Calculated properties

Calculations on Ga2Si2O7 in #15 (ion: Li, by: interstitial, directions: 1) with r2SCAN (on a learned potential's structures, which DFT didn't relax again where its forces were small, with any size correction from that potential's own relaxations) yield a migration barrier for interstitial Li along the easiest path of 0.851 eV. Calculations on Ca3SbBO3 in P63/mmc (ion: Li, by: interstitial, directions: 1) with r2SCAN (on a learned potential's structures, which DFT didn't relax again where its forces were small, with any size correction from that potential's own relaxations) yield a migration barrier for interstitial Li along the easiest path of 1.26 eV.